## cubic intermetallic PdHg₄ in Im3̄m
r²SCAN results
unscreened plasma frequency ωp from the r²SCAN functional: 4.14 eV
300 K resistivity of 8-nm-wide square nanowires calculated with the r²SCAN functional: 46.6 uOhm cm
ρph(77 K) from Ziman's formula with r2SCAN: 6.25 uOhm cm
temperature coefficient of resistivity (TCR) due to electron-phonon scattering at 300 K, calculated with r2SCAN: 0.34 % per K
Drude momentum relaxation time at T = 300 K calculated with r²SCAN: 11.0 fs
resistivity anisotropy ρ_max/ρ_min (r2SCAN): 1

## tetragonal thallium copper sulfide TlCu₄S₃ in P4/mmm
r²SCAN results
unscreened plasma frequency ωp from the r²SCAN functional: 2.22 eV
300 K resistivity of 8-nm-wide square nanowires calculated with the r²SCAN functional: 97.4 uOhm cm
ρph(77 K) from Ziman's formula with r2SCAN: 19.15 uOhm cm
temperature coefficient of resistivity (TCR) due to electron-phonon scattering at 300 K, calculated with r2SCAN: 0.35 % per K
Drude momentum relaxation time at T = 300 K calculated with r²SCAN: 10.3 fs
resistivity anisotropy ρ_max/ρ_min: 5.15

## hexagonal hafnium molybdenum phosphide HfMoP in P6̄2m
r²SCAN results
unscreened plasma frequency ωp from the r²SCAN functional: 2.62 eV
ρph(77 K) from Ziman's formula with r2SCAN: 5.49 uOhm cm
temperature coefficient of resistivity (TCR) due to electron-phonon scattering at 300 K, calculated with r2SCAN: 0.38 % per K
Drude momentum relaxation time at T = 300 K calculated with r²SCAN: 16.3 fs
resistivity anisotropy ρ_max/ρ_min: 2.47
phonon contribution to the resistivity at T = 300 K along the best-conducting axis: 26.35 uOhm cm

## tetragonal calcium iridium germanide CaIr₂Ge₂ in I4/mmm
r²SCAN results
unscreened plasma frequency ωp from the r²SCAN functional: 4.34 eV
300 K resistivity of 8-nm-wide square nanowires calculated with the r²SCAN functional: 25.2 uOhm cm
ρph(77 K) from Ziman's formula with r2SCAN: 2.59 uOhm cm
temperature coefficient of resistivity (TCR) due to electron-phonon scattering at 300 K, calculated with r2SCAN: 0.36 % per K
Drude momentum relaxation time at T = 300 K calculated with r²SCAN: 16.8 fs
resistivity anisotropy ρ_max/ρ_min (r2SCAN): 1.84

## CaPtH2 in P4/mmm
r²SCAN results
unscreened plasma frequency ωp from the r²SCAN functional: 7.06 eV
300 K resistivity of 8-nm-wide square nanowires calculated with the r²SCAN functional: 9.1 uOhm cm
ρph(77 K) from Ziman's formula with r2SCAN: 1.13 uOhm cm
temperature coefficient of resistivity (TCR) due to electron-phonon scattering at 300 K, calculated with r2SCAN: 0.55 % per K
electron momentum relaxation time at 300 K (Drude model): 12.0 fs
resistivity anisotropy ρ_max/ρ_min (r2SCAN): 2.39

## tetragonal lanthanum osmium nitride La₂OsN₄ in I4/mmm
r²SCAN results
unscreened plasma frequency ωp from the r²SCAN functional: 4.27 eV
300 K resistivity of 8-nm-wide square nanowires calculated with the r²SCAN functional: 31.1 uOhm cm
ρph(77 K) from Ziman's formula with r2SCAN: 4.06 uOhm cm
temperature coefficient of resistivity (TCR) due to electron-phonon scattering at 300 K, calculated with r2SCAN: 0.43 % per K
Drude momentum relaxation time at T = 300 K calculated with r²SCAN: 7.4 fs
resistivity anisotropy ρ_max/ρ_min: 10.51

## tetragonal Zr₂GeAsTe₂ in P4̄m2
r²SCAN results
unscreened plasma frequency ωp from the r²SCAN functional: 3.76 eV
300 K resistivity of 8-nm-wide square nanowires calculated with the r²SCAN functional: 28.3 uOhm cm
ρph(77 K) from Ziman's formula with r2SCAN: 2.78 uOhm cm
temperature coefficient of resistivity (TCR) due to electron-phonon scattering at 300 K, calculated with r2SCAN: 0.368 % per K
Drude momentum relaxation time at T = 300 K calculated with r²SCAN: 17.5 fs
resistivity anisotropy ρ_max/ρ_min (r2SCAN): 25.49

## hexagonal barium aluminum iodide Ba₂Al₂I in P6₃/mmc
r²SCAN results
unscreened plasma frequency ωp from the r²SCAN functional: 2.08 eV
300 K resistivity of 8-nm-wide square nanowires calculated with the r²SCAN functional: 102.4 uOhm cm
ρph(77 K) from Ziman's formula with r2SCAN: 17.62 uOhm cm
temperature coefficient of the phonon-limited resistivity at 300 K: 0.36 % per K
Drude momentum relaxation time at T = 300 K calculated with r²SCAN: 11.5 fs
resistivity anisotropy ρ_max/ρ_min (r2SCAN): 3.93